Sn substituting for Mo at the (112)[1-10] symmetric tilt grain boundary in C11b MoSi2 (1.22 solute atoms per nm²) was studied in DFT-PBEsol (remark: not checked against measurements), where its segregation energy at the most favorable site relative to the corresponding bulk MoSi₂ site, negative if segregating equals -2.73 eV.